When Si–N bond cleavage by F⁻ in the silicon nitride cluster model Si(NHSiH3)(NH2)2-NH2 in aqueous solution (3 additional explicit water molecules, 1 M etchant, associative mechanism) is calculated with LC-ωPBE-D3(BJ)/SMD//B3LYP-D4 (remark: this method missed its lab check; the change with temperature is unreliable; ωB97M-V's Si-N barriers are far below those from measured etch rates), the log10 of the Eyring rate per bond in s⁻¹ (80 °C, 1 mol/L of etchant) is -0.1.
When the reaction CF3COOH → O2CCF3* + H* on amorphous Al2O3 surface bearing 7.2 OH groups per nm² (1.11 nm² slab cell, gas phase at 10 Pa) is calculated with transition-state theory on ωB97M-V//r2SCAN+rVV10 (remark: r2SCAN+rVV10 missed its lab check on sticking probabilities; one patch of a glass that a learned potential made; other bonds change too; the product can fall back, so it assumes a further step that takes 1 s; the product is barely a minimum; the slab has a lower form; with estimated vibrations), the log10 of the net rate per site in s⁻¹, ignoring competing reactions (150 °C) is -2.0, the log10 of the net rate per site in s⁻¹, ignoring competing reactions (250 °C) is -3.5, the log10 of the net rate per site in s⁻¹, ignoring competing reactions (350 °C) is -5.2 and the log10 of the net rate per site in s⁻¹, ignoring competing reactions (450 °C) is -6.5.
When single Fe atom on freestanding pristine monolayer TiS2 in the 1T phase is calculated with r2SCAN+rVV10 (remark: this method missed its lab check), the binding energy (at its deepest site, against the free atom, positive if bound) is 4.26 eV, the energy relative to the free atom (at the transition state for passing through) is -2.33 eV, the energy relative to bulk Fe (at its deepest site) is 0.62 eV and the energy relative to bulk Fe (at the transition state for passing through) is 2.56 eV.
When Cr3Si-type AlMo3 (at the r2SCAN equilibrium geometry) is calculated with LAK, the mean Fermi velocity is 5.17 ×10⁵ m/s.
We ran rev-vdW-DF2 on a C2H4 surface species on tetragonal MoSi2(110) with Mo and Si in the outermost layer (remark: this method missed its lab check) and found that its adsorption energy (negative if bound) is -1.25 eV and its formation energy (against CH4(g) and H2(g)) is 1.10 eV.
We ran ωB97M-V//r2SCAN+rVV10 on the reaction Ga(hfac)2* + F* + Hhfac(g) → Ga(hfac)3* + HF(g) at a top Ga atom (originally bonded to 3 F and 2 O) on (010) surface of fluorinated β-Ga2O3, 11.6 F atoms/nm² (1.37 nm² surface cell) (remark: not checked against measurements; a state may be metastable; crowded by its periodic images; the surface is metastable, as it has a lower form) and found that its reaction energy of the ligand's uptake is 0.57 eV.
We ran ωB97M-V/SMD//B3LYP-D4 with no outer waters on aqueous [Fe(NH3)3(H2O)3]³⁺ (octahedral, sextet) and found that its lowest Wiberg bond order from Fe to ammonia is 0.31, its highest Wiberg bond order from Fe to ammonia is 0.32 and its Wiberg bond order from Fe to water is 0.21.
When gaseous Sn(OH)(Me-amd) (name: (N,N'-dimethylacetamidinato)(hydroxo)tin) is calculated with ωB97X-D3(BJ), the zero-point energy is 3.933 eV.
When the reaction CH3CH(CH)NC(CH3)NCH(CH2)CH3* + O* → CH3CH(CH)NC(CH3)NCH(CH)CH3* + OH* on Co(0001) is calculated with RPBE//rev-vdW-DF2 (remark: not checked against measurements), the reaction energy (each species adsorbed separately) is 0.10 eV.
We ran HSE06 + transition-state theory with r2SCAN prefactors on an O vacancy in amorphous In-Ga-Zn oxide (In:Ga:Zn = 2:1:1) (171-atom sample no. 7) (remark: a learned potential made the glass; not checked against measurements; corrected for the glass's own relaxation) and found that its log10 of the defect's diffusivity in cm²/s (charge +2, at 100 °C) is -18.5, its log10 of the defect's diffusivity in cm²/s (charge +2, at 200 °C) is -14.9, its log10 of the defect's diffusivity in cm²/s (charge +2, at 300 °C) is -12.5 and its log10 of the defect's diffusivity in cm²/s (charge +2, at 400 °C) is -10.9.
We ran r2SCAN+rVV10 on a surface Si atom (bonded to H and 3 Si; 0.9 Å below the adsorbate-free surface's top heavy atom) beside reacted NF3 (split into F2N (on Si) and F (on Si)) on Si(111) surface with each outermost Si atom capped by one H atom (surface coverage 0.87 nm⁻²) (remark: other products may be lower) and found that its bond length Si-H is 1.51 Å, its shortest bond length Si-Si is 2.31 Å and its longest bond length Si-Si is 2.33 Å.
When wz-Al0.67Sc0.33N with a cation-site La concentration of 16.7% ((0001) epitaxial film, -2% biaxial strain, alloy modeled by one Al24Sc16La8N48 SQS) is calculated with r2SCAN+rVV10, the effective coordination number of N is 3.4 and the mean bond length of N is 1.977 Å.